HSE06 gives BeZnSi2N4 in P21 a formation energy of -1.05 eV/atom.
r2SCAN gives Ca2BiO2(AsO4) in Cmc21 a formation energy of -2.30 eV/atom.
rev-vdW-DF2 predicts that YCBr in C2/m has a formation energy of -1.18 eV/atom.
r2SCAN predicts that Co in Fm-3m has a formation energy of 0.00 eV/atom. Measurements on it find a formation enthalpy of 0.11 kcal/mol, or 0.00477 eV/atom (β, fcc, 298 K, relative to α hexagonal Co).
r2SCAN+D4 gives ZnN2H4Te in P21 a formation energy of -0.24 eV/atom.
r2SCAN+rVV10 predicts that Sr3BiN in Pm-3m has a formation energy of -1.11 eV/atom.
r2SCAN predicts that BaH2O in P4/nmm has a formation energy of -1.47 eV/atom.
r2SCAN0 gives the scandium molybdenum oxide ScMoO4 in P2/c a formation energy of -2.84 eV/atom.
r2SCAN predicts that SrGa2 intermetallic in P6/mmm has a formation energy of -0.60 eV/atom.
r2SCAN+rVV10 predicts that the lead titanium oxide Pb15TiO17 in Pmm2 has a formation energy of -1.47 eV/atom.
r2SCAN gives the lanthanum bismuth selenide La3Bi2Se in Immm a formation energy of -1.61 eV/atom.
LDA gives Sc6C3Se2 in C2/m a formation energy of -1.09 eV/atom.
PBEsol gives rock-salt HfN in Fm-3m a formation energy of -1.88 eV/atom. In the lab, HfN (Fm-3m) shows a formation enthalpy of -369.4 kJ/mol (NaCl type).
r2SCAN predicts that the copper cadmium aluminum sulfide CuCdAlS3 in Cm has a formation energy of -0.89 eV/atom.
r2SCAN gives the copper manganese telluride Cu4MnTe4 in C2/m a formation energy of -0.15 eV/atom.
r2SCANh gives the copper vanadium oxide CuV2O6 in P-1 a formation energy of -2.15 eV/atom.
r2SCAN gives AuZnGa intermetallic in F-43m a formation energy of -0.21 eV/atom.
r2SCAN predicts that Sb2O2Se in I4/mmm has a formation energy of -0.87 eV/atom.
HSE06 predicts that PbTi2O5 in Pmmn has a formation energy of -2.67 eV/atom.
r2SCAN gives Sc2Fe3Al in P63/mmc a formation energy of -0.26 eV/atom.
r2SCAN predicts that Ca3TmRh8 intermetallic in R3m has a formation energy of -0.55 eV/atom.
r2SCAN predicts that Sn4TeS3 in Pm has a formation energy of -0.40 eV/atom.
r2SCAN predicts that Cu2GeSeS2 in Cc has a formation energy of -0.38 eV/atom.
r2SCAN+rVV10 gives LaTlSn2 intermetallic in P4/mmm a formation energy of -0.59 eV/atom.
r2SCAN gives the scandium aluminum oxide ScAlO3 in R-3 a formation energy of -3.51 eV/atom.
r2SCAN predicts that the scandium tantalum carbide ScTaC2 in R-3m has a formation energy of -0.83 eV/atom.
r2SCAN gives SrZn5 in P6/mmm a formation energy of -0.24 eV/atom.
r2SCAN+rVV10 predicts that the praseodymium samarium sulfide PrSmS3 in R-3 has a formation energy of -2.33 eV/atom.
r2SCAN predicts that TaNiAl intermetallic in Amm2 has a formation energy of -0.46 eV/atom.
r2SCAN+rVV10 gives In4SbSe3 in I4/mmm a formation energy of -0.48 eV/atom.
r2SCAN predicts that Fe2DySiC in Cmcm has a formation energy of -0.46 eV/atom.
r2SCAN+rVV10 gives Li3Mg4Ga intermetallic in R-3m a formation energy of -0.12 eV/atom.